[r2SCAN with spin–orbit coupling] orthorhombic Cu2MgSiSe2S2 [Fmm2]: intrinsic conductivity per unit relaxation time (σ/τ) at T = 900 K = 0.00026 ×10¹⁸ per Ω m s
[HSE06] monoclinic Lu2CuB4O10 [P21/c]: high-frequency relative permittivity = 3.48, index of refraction (n) = 1.87, optical birefringence = 0.053, reflectance in the transparent region below the gap = 0.091, α_e = 16.2 Å³ per formula unit